{"compound": "thermal atomic layer deposition of Pt on Pt(111) from Pt(CH2CHCH2)2 and CH3CH2OH, with Pt(CH2CHCH2)2 dosed first", "system": "doses: 10 Pa for 2 s then 100 Pa for 10 s, with 5 s purges", "method": "a mean-field microkinetic model on r²SCAN+rVV10//rev-vdW-DF2 (worse than guessing on published processes)", "remark": "this model missed its lab check; the precursor already loosens a ligand as it lands; the model has no sink for the precursor's carbon, so any that stays limits growth; no growth of Pt, with solid C favoured; that may be false, as this functional puts deposition too far uphill; a gap in growth may be false, as a full layer can jam in the model", "net Pt growth per cycle (300 °C) [atoms/nm²]": 0.00}